Q: What does optB88-vdW give for ScGe2InTe5 (space group P3m1)?
A: The mean density of states in a window of roughly ±0.2 eV centred on E_F is 0.408 states/eV per atom.

Task: estimate the GGA-PBE result for HgMnTe2 (space group P-3m1) (on the lattice of CdMnTe2).
Answer: mean density of states in a window of roughly ±0.2 eV centred on E_F 0.550 states/eV per atom, ⟨v_F⟩ 4.644 10⁵ m/s, spin polarization around the Fermi energy 25.28 % and maximum atom-resolved spin moment 3.530 μ_B

Task: estimate the SCAN result for V3Ga (space group Cmmm).
Answer: mean density of states in a window of roughly ±0.2 eV centred on E_F 1.073 states/eV per atom and ⟨v_F⟩ 2.966 10⁵ m/s

Task: estimate the rSCAN result for HfNiSi2 (space group Pmn21).
Answer: mean density of states in a window of roughly ±0.2 eV centred on E_F 0.256 states/eV per atom